DFT results

Crystal & System & Functional & Remark & Mean ICOHP of the intact back bonds to Si, Ti before the modification (surface Ti bonded to 1 N of the added atoms) [eV] & Mean ICOHP of the intact back bonds to Si, Ti after the modification (surface Ti bonded to 1 N of the added atoms) [eV] \\
\hline
a rearranged form of bare C54-TiSi2(001), after adsorbing 3.8 N per nm² & 1.57 nm² cell & r²SCAN+rVV10 & a rebuilt layer, which a real surface needn't reach; from a provisional projection & -1.58 & -1.53 \\